Computed values

With r2SCAN+rVV10, we obtain for tetrakis(dimethylamido)hafnium adsorbed on a full inhibitor layer of trimethoxy(phenyl)silane (bound by SiPh(OMe)3 + H* → SiC8H11O2* + CH4O; 2.1 per nm²), less one molecule per cell, on amorphous SiO<sub>2</sub> with 4.1 OH/nm² (1.45 nm² of surface per supercell) (remark: one patch of a glass that a learned potential made; the reference layer relaxed to a lower form; the slab has a lower form) a minimum molecule–inhibitor H–H distance of 2.23 Å, a vertical distance of the precursor's Hf above the undisturbed layer's highest heavy atom of -0.9 Å and a net Bader charge on the adsorbed molecule of 0.01 e.
Calculations on tetraisopropoxohafnium adsorbed on a full inhibitor layer of acetic acid (bound by AcOH → C2H3O2* + ½ H2; 7.4 per nm²), less one molecule per cell, on clean W(110) surface (1.48 nm² of surface per supercell) with r2SCAN+rVV10 yield a minimum molecule–inhibitor H–H distance of 2.03 Å, a vertical distance of the precursor's Hf above the undisturbed layer's highest heavy atom of 3.8 Å and a net Bader charge on the adsorbed molecule of 0.00 e.
With r2SCAN+rVV10, we obtain for (1-ethyl-1,4-cyclohexadiene)(ethylbenzene)ruthenium adsorbed on a full inhibitor layer of acetylacetone (enol) (bound by Hacac + NH2* → C5H7O2* + NH3; 3.4 per nm²), less one molecule per cell, on non-crystalline Si<sub>3</sub>N<sub>4</sub> with 4.3 surface NH<sub>2</sub> and 4.3 surface NH per square nanometer (1.16 nm² of surface per supercell) (remark: one patch of a glass that a learned potential made; the slab has a lower form) a minimum molecule–inhibitor H–H distance of 2.11 Å, a vertical distance of the precursor's Ru above the undisturbed layer's highest heavy atom of 1.9 Å and a net Bader charge on the adsorbed molecule of 0.01 e.
Calculations on tricarbonyl(1,3-cyclohexadiene)ruthenium adsorbed on a full inhibitor layer of butanethiol (bound by BuSH → C4H9S* + ½ H2; 5.6 per nm²), less one molecule per cell, on bare TiN(100) (1.78 nm² cell) with r2SCAN+rVV10 (remark: the reference layer relaxed to a lower form) yield a minimum molecule–inhibitor H–H distance of 2.14 Å, a vertical distance of the precursor's Ru above the undisturbed layer's highest heavy atom of 2.2 Å and a net Bader charge on the adsorbed molecule of -0.01 e.
Calculations on tricarbonyl(2,3-dimethylbutadiene)ruthenium adsorbed on a full inhibitor layer of butylphosphonic acid (bound by BuPO3H2 → PC4H10O3* + ½ H2; 5.4 per nm²), less one molecule per cell, on clean Cu(111) surface (1.48 nm² of surface per supercell) with r2SCAN+rVV10 (remark: the reference layer relaxed to a lower form) yield a minimum molecule–inhibitor H–H distance of 2.16 Å, a vertical distance of the precursor's Ru above the undisturbed layer's highest heavy atom of 2.5 Å and a net Bader charge on the adsorbed molecule of -0.01 e.
Calculations on (1-ethyl-1,4-cyclohexadiene)(ethylbenzene)ruthenium adsorbed on a full inhibitor layer of butylphosphonic acid (bound by BuPO3H2 → PC4H10O3* + ½ H2; 5.7 per nm²), less one molecule per cell, on clean Ru(0001) surface (1.57 nm² of surface per supercell) with r2SCAN+rVV10 (remark: the reference layer relaxed to a lower form) yield a minimum molecule–inhibitor H–H distance of 2.04 Å, a vertical distance of the precursor's Ru above the undisturbed layer's highest heavy atom of 1.8 Å and a net Bader charge on the adsorbed molecule of 0.02 e.
With r2SCAN+rVV10, we obtain for bis(cyclopentadienyl)dihydridomolybdenum adsorbed on a full inhibitor layer of butanethiol (bound by BuSH → C4H9S* + ½ H2; 5.9 per nm²) on clean Mo(110) surface (1.54 nm² of surface per supercell) a minimum molecule–inhibitor H–H distance of 2.19 Å, a vertical distance of the precursor's Mo above the undisturbed layer's highest heavy atom of 4.1 Å and a net Bader charge on the adsorbed molecule of 0.00 e.